- Ti–O bond cleavage by HF in the titanium silicate cluster model TiF₃-OSi(OH)₃ in aqueous solution, 3 added explicit waters, c(etchant) = 1 mol/L, via initial addition of the new group to the metal: r²SCAN-D4/SMD//B3LYP-D4 (remark: this method missed its lab check; the metal has fewer neighbors than in many solids, so may react far more easily than its film; the metal may hold too few waters; ωB97M-V's barriers on metals are below measured ones; forms with a further bridge, which can be much lower, were left out) Gibbs free energy barrier at 25 °C (largest rise from the reactants or any preceding minimum) 36.1 kJ/mol, log10(k_Eyring/s⁻¹) per bond at 25 °C with 1 mol/L etchant 6.5